* tetragonal lithium scandate (LiScO2) [#141], ion: Li, by: vacancy, directions: 1: a learned potential (on structures that it relaxed and DFT didn't) migration barrier for Li by vacancies along the easiest path, by a learned potential 0.82 eV